Computed values

TiN/AlN (9 ML)/GaN at −2.4% strain with In in channel monolayer 4
functional: LDA
remark: planes in order from the GaN
sheet carrier density: 16.5 10¹²/cm²
average barrier height: 2.14 eV
minimum nitride-plane buckling: 0.59 angstrom
depth of the two-dimensional electron gas: 7.83 angstrom
energy splitting between quantized subbands: 1.20 eV

NbC/10 ML AlN/GaN under −2.4% strain with In in channel plane 3
functional: PBE
remark: planes in order from the GaN
sheet carrier density: 18.1 10¹²/cm²
average barrier height: 2.13 eV
minimum nitride-plane buckling: 0.61 angstrom
depth of the two-dimensional electron gas: 5.99 angstrom
energy splitting between quantized subbands: 1.16 eV

NbN-gated GaN with an 8-monolayer nitride barrier (layer sequence 7×Al, 1×Ga) and In in channel monolayer 3 at strain ε = −2.4%
functional: PBE
remark: planes in order from the GaN
sheet carrier density: 21.3 10¹²/cm²
minimum nitride-plane buckling: 0.61 angstrom
depth of the two-dimensional electron gas: 5.97 angstrom
energy splitting between quantized subbands: 1.17 eV

−2%-strained AlN/GaN heterojunction with a 14 ML barrier, a top contact of HfN and In incorporated in channel plane 4
functional: PBE
remark: planes in order from the GaN
sheet carrier density: 39.6 10¹²/cm²
minimum nitride-plane buckling: 0.60 angstrom
depth of the two-dimensional electron gas: 7.94 angstrom

TaC on twelve Al–N bilayers on −2.4%-strained GaN with In in plane 3 of the channel
functional: PBE
remark: planes in order from the GaN
sheet carrier density: 21.8 10¹²/cm²
average barrier height: 2.13 eV
minimum nitride-plane buckling: 0.61 angstrom
depth of the two-dimensional electron gas: 5.96 angstrom
energy splitting between quantized subbands: 1.17 eV

TiC on nitride planes Al·Al·Al·Al·Al·Al·Al·Al·Al·Al·Al on GaN at +0% strain, In in channel plane 4
functional: GGA-PBEsol
remark: planes in order from the GaN
sheet carrier density: 15.3 10¹²/cm²
average barrier height: 2.14 eV
minimum nitride-plane buckling: 0.57 angstrom
depth of the two-dimensional electron gas: 7.70 angstrom
energy splitting between quantized subbands: 0.995 eV

+0%-strained AlN/GaN heterojunction with Sc on its 13 ML barrier and In incorporated in channel monolayer 4
functional: LDA
remark: planes in order from the GaN
sheet carrier density: 53.3 10¹²/cm²
average barrier height: 1.13 eV
minimum nitride-plane buckling: 0.53 angstrom
depth of the two-dimensional electron gas: 7.07 angstrom
energy splitting between quantized subbands: 0.955 eV

(AlN)_3(GaN)_1(AlN)_2(GaN)_1(AlN)_1 stack between GaN and Ti (ε = −2.4%, In in channel layer 2)
functional: GGA-PBEsol
remark: planes in order from the GaN
sheet carrier density: 14.8 10¹²/cm²
average barrier height: 1.37 eV
minimum nitride-plane buckling: 0.60 angstrom
depth of the two-dimensional electron gas: 3.66 angstrom

(AlN)_7(GaN)_3 stack between GaN and Zr (ε = +0.5%, In in channel layer 3)
functional: LDA
remark: planes in order from the GaN
sheet carrier density: 30.9 10¹²/cm²
average barrier height: 1.42 eV
minimum nitride-plane buckling: 0.54 angstrom
depth of the two-dimensional electron gas: 5.37 angstrom
energy splitting between quantized subbands: 0.940 eV

−1.2%-strained GaN heterostructure with five AlN and then three GaN monolayers, a top layer of MoN and indium in plane 4 of the channel
functional: PBE
remark: planes in order from the GaN
sheet carrier density: 16.6 10¹²/cm²
minimum nitride-plane buckling: 0.60 angstrom
depth of the two-dimensional electron gas: 8.09 angstrom
energy splitting between quantized subbands: 1.09 eV

Hf on nitride planes Al·Ga·Al·Al·Ga·Al·Al·Ga·Al·Al on GaN at −1% strain, In in channel plane 2
functional: PBE
remark: planes in order from the GaN
sheet carrier density: 14.8 10¹²/cm²
average barrier height: 1.16 eV
minimum nitride-plane buckling: 0.59 angstrom
depth of the two-dimensional electron gas: 3.58 angstrom
energy splitting between quantized subbands: 0.936 eV